Computed values

monoclinic Cd₂Hg₂SSe₃ [#6], Br(S), site fraction 1/4 | GGA-PBEsol | substitution energy: 0.1 eV
TiAu, thin (100)-oriented layer, ca. 14 Å thick, outermost gold exchanged for platinum | SOGGA | density of states within about 0.2 eV of the Fermi level: 1.320 states/eV per atom | spin polarisation near the Fermi level: 1.81 % | largest spin moment on one atom: 0.358 μB
monoclinic In₃AlP₃As [#8], neutral Fᵢ, relative to the pure elements, supercell of 32 atoms | LDA (remark: doubtful: it includes the strain energy of another functional's geometry) | formation energy: -2.8 eV
tetragonal Lu₂Si₂O₇ [#92], neutral V(Si), relative to the pure elements, supercell of 44 atoms | r²SCAN | formation energy: 13.6 eV
(100)-oriented tetragonal HfRuPdGa surface [#119], 6.3 Å thick | r2SCAN+rVV10 | density of states within about 0.2 eV of the Fermi level: 0.711 states/eV per atom
tetragonal LiMnSb [#129], neutral Mn(Sb), 24-atom host supercell | HSE (remark: doubtful: the moment doesn't fit the electron count, so bands are partly filled on this k-mesh) | computed gap between filled and empty levels: 0.000 eV | net spin moment of the cell: 4.5 μB | largest spin moment on one atom: 4.391 μB
orthorhombic WMoS₂Se₂ [#26], two-dimensional crystal, number of layers: 2 | r2SCAN+D3(BJ) (remark: doubtful) | mean electron effective mass: 0.64 m_e
hexagonal Zr₃SnTe₈ [#186], neutral Arᵢ, 24-atom host supercell | LAK | density of states within about 0.4 eV of the Fermi level: 0.350 states/eV per atom
SrSn2Se3 [P-3m1], (10-10) surface, 14.8 Å film | WC | electron affinity: 4.1 eV
tetragonal FeBiO₄ [#109] | r²SCAN | lattice constant a: 6.882 Å | lattice constant c: 6.240 Å
(010)-oriented monoclinic Sr₂CoReO₆ surface [#14], 5.5 Å thick | r²SCAN (remark: not the ground state) | ionization energy: 4.1 eV
(100)-oriented orthorhombic CdSeO₄ surface [#31], 9.9 Å thick | r²SCAN | computed band gap: 2.8 eV
(001)-oriented monoclinic Ru₂Si surface [#12], 10.8 Å thick | HSE (remark: doubtful: it includes the strain energy of another functional's geometry) | surface energy: 2.5 J/m2
SnSi4C2Ge3 [Cm], neutral C interstitial, 30-atom cell | r²SCAN | largest shift of a host atom: 0.964 Å
RuRh₃, thin (100)-oriented layer, ca. 8 Å thick, outermost ruthenium exchanged for cobalt | AM05 | density of states within about 0.2 eV of the Fermi level: 1.637 states/eV per atom | spin polarisation near the Fermi level: -16.11 % | largest spin moment on one atom: 1.829 μB
hexagonal Y₃NiGa₃Si₂ [#189] | MS-B86bl | density of states within about 0.2 eV of the Fermi level: 0.454 states/eV per atom